DFT results

With r2SCAN meta-GGA, we obtain for interstitial H in HfO2 (Pca21) (net spin 1 μB at charge 0 and 0 μB at charge -1, in a metastable form at charge 0) (remark: one charge is never the lowest (negative U); such energies were too low in their lab check) a vertical emission energy if radiative (electron capture at charge 0) of 0.80 eV, a vertical photoionization energy (electron release from charge -1) of 4.71 eV, a vertical emission energy if radiative (hole capture at charge -1) of 0.22 eV and a vertical photoionization energy (hole release from charge 0) of 4.14 eV.